Fe3Pt2Ni5 [P4/mmm]
functional: SevenNet-l3i5 (machine-learned potential)
formation energy: -0.1 eV/atom

FeHZr [Pmma, orthorhombic]
functional: rVV10
volume: 12 Å³/atom